Calculated properties

crystal; space group; system; theory; remark; result
AuCuAgY3Te6; P3; temperature: 300; Boltzmann equation in r2SCAN; -; "average lattice thermal conductivity at room temperature from the Boltzmann transport equation with r2SCAN 0.56 W m-1 K-1; lowest principal lattice thermal conductivity at room temperature from the phonon Boltzmann equation with r2SCAN force constants 0.44 W m-1 K-1; max/min LTC anisotropy at room temperature (DFT-r2SCAN + BTE) 1.40; mean phonon Γ/ω at room temperature (r2SCAN BTE) 7.67 %; ratio of coherence conductivity κc to total lattice thermal conductivity κL at room temperature (BTE with the r2SCAN functional) 31.39 %"
Be4O7Se; P1; -; r2SCAN meta-GGA; -; "lattice thermal conductivity along the a axis at room temperature from the Boltzmann transport equation with r2SCAN 8.96 W m-1 K-1; lattice thermal conductivity along the b axis at room temperature (BTE, r2SCAN) 8.87 W m-1 K-1; c-axis lattice thermal conductivity at room temperature from the Boltzmann transport equation with r2SCAN 2.68 W m-1 K-1; phonon mean-free-path at a normalised accumulated thermal conductivity of 0.5 at room temperature (Peierls–Boltzmann equation, r²SCAN) 27.6 nm; Tr(κL)/3 of the isotopically pure material at room temperature (BTE, r2SCAN functional) 6.97 W m-1 K-1; 4-phonon to total scattering rate ratio for heat-carrying modes (phonon BTE, r2SCAN, 300 K) 14.1 %"
NbBe2C2; P-3m1; -; r2SCAN meta-GGA; -; r2SCAN square-wire resistivity ρ (w = 8 nm, T = 300 K) 35.3 uOhm cm
V3NbO10; I4/mmm; -; r2SCAN+rVV10; -; E_f -2.6 eV per atom
VSc2C2N; P63/mmc; spin-orbit: if heavy; phonons alone in r2SCAN, at 300 K; -; "resistivity due to electron-phonon scattering at room temperature 21.43 uOhm cm; electron MFP at room temperature (r²SCAN, incl. SOC correction if any) 7.5 nm"
(201)-oriented CdCsIBr2 surface; P4/mmm; -; r2SCAN meta-GGA; perhaps lowered by a distortion; surface energy σ 0.1 J/m^2
La3AlO5; P4/mmm; -; r2SCAN meta-GGA; -; "modulus of elasticity in shear 85 GPa; elastic modulus 216 GPa"
(101)-oriented β1-ZnNi surface; P4/mmm; no spin; r2SCAN meta-GGA; -; work function φ 4.8 eV
NiMgP2O7; P1; -; r2SCAN+U; -; E_f -2.5 eV per atom
Sc7As4Te3; R-3m; (10-11) surface; DFT (PBEsol); -; surface energy σ 1.0 J/m^2
(100)-oriented Sn3La4 surface; I-43d; -; r2SCAN meta-GGA; -; surface energy σ 0.9 J/m^2
MnCuSn4; P4/mcc; -; r2SCAN meta-GGA; -; E_f 0.1 eV per atom
Ag6Cd3Sb4Se9S3; R3; -; HSE06 hybrid DFT; -; calculated electronic band gap 1.2 eV
TiPt2O6; P-31m; -; r2SCAN meta-GGA; -; "lattice thermal conductivity along the a axis at room temperature from the Boltzmann transport equation with r2SCAN 33.09 W m-1 K-1; lattice thermal conductivity along the b axis at room temperature (BTE, r2SCAN) 33.09 W m-1 K-1; c-axis lattice thermal conductivity at room temperature from the Boltzmann transport equation with r2SCAN 21.47 W m-1 K-1; phonon mean-free-path at a normalised accumulated thermal conductivity of 0.5 at room temperature (Peierls–Boltzmann equation, r²SCAN) 70.1 nm; Tr(κL)/3 of the isotopically pure material at room temperature (BTE, r2SCAN functional) 29.60 W m-1 K-1; 4-phonon to total scattering rate ratio for heat-carrying modes (phonon BTE, r2SCAN, 300 K) 2.7 %"
Cu3AgO2; I4132; temperature: 300; r2SCAN+U; -; κL along c at room temperature (r2SCAN+U, phonon BTE) 1.54 W m-1 K-1
Nb5Ba5O14; P2/m; -; r2SCAN meta-GGA; -; "maximum on-site magnetic moment 0.43 Bohr magnetons; Js 0.00 T; unsigned degree of spin polarisation at EF 0.00 %; energy change from FM to the most stable non-FM ordering -12 meV per magnetic atom"
(PH4)Cl·3HF; P1; -; r2SCAN+rVV10; -; cell volume per atom 11 Å³ per atom
PdPo7O16; P1; -; r2SCAN meta-GGA; -; "lattice thermal conductivity along the a axis at room temperature from the Boltzmann transport equation with r2SCAN 1.64 W m-1 K-1; lattice thermal conductivity along the b axis at room temperature (BTE, r2SCAN) 1.88 W m-1 K-1; c-axis lattice thermal conductivity at room temperature from the Boltzmann transport equation with r2SCAN 1.43 W m-1 K-1; phonon mean-free-path at a normalised accumulated thermal conductivity of 0.5 at room temperature (Peierls–Boltzmann equation, r²SCAN) 12.3 nm; Tr(κL)/3 of the isotopically pure material at room temperature (BTE, r2SCAN functional) 1.65 W m-1 K-1; 4-phonon to total scattering rate ratio for heat-carrying modes (phonon BTE, r2SCAN, 300 K) 13.0 %"
LiGe2Br5; C2/m; -; a learned potential, harmonic, on a structure that the potential relaxed and DFT didn't; -; "wavenumber of the lowest-lying q = 0 optical phonon computed with an ML potential (negative for an unstable mode) 30 cm^-1; highest Γ-point phonon frequency without LO-TO splitting (machine-learning potential) 278 cm^-1; MLIP-predicted frequency of the softest cell-doubling mode (negative for an unstable mode) 15 cm^-1; largest imaginary phonon frequency from a machine-learning potential (given as negative, 0 if none) -10 cm^-1; maximum phonon frequency (machine-learning potential) 298 cm^-1"
Pd3Ca2Li; R-3m; spin-orbit: if heavy; r2SCAN meta-GGA; -; r2SCAN resistivity of a square wire of width 8 nm at room temperature, including any spin-orbit correction 25.5 uOhm cm
rhombohedral LaAlO3; R-3c; -; HSE06 hybrid DFT; -; magnetization M 0.0 Bohr magnetons per atom
W3Ta2Si10; I4/mmm; -; r2SCAN+rVV10; -; "modulus of elasticity in shear 190 GPa; elastic modulus 442 GPa"
(211)-oriented Mo3Ta surface; Fm-3m; -; r2SCAN meta-GGA; -; surface energy σ 3.2 J/m^2
MgZn3Si3As6Se; R3; -; r2SCANh; -; E_f -0.4 eV per atom